When Ga2AlBN2P2 (space group No. 6) is calculated with r2SCAN, the longitudinal wave speed c_L in a polycrystal is 7.979 km s⁻¹, the aggregate shear-wave velocity V_S is 4.683 km s⁻¹ and the elastic Debye temperature θ_D is 649.0 K.